Calculated properties

According to r²SCAN+rVV10, a free-standing (111) film of 5 cation layers cut from monoclinic (P21/c) HfO2 (with 3 HCl taken up on each face per 49 Å² cell) (remark: not checked against measurements) has a mean bond length in cation layer 1 (counted from the surface, mean of both faces) of 2.163 Å, a mean bond length in cation layer 2 (counted from the surface, mean of both faces) of 2.122 Å and a mean bond length in cation layer 3 (counted from the surface, mean of both faces) of 2.124 Å.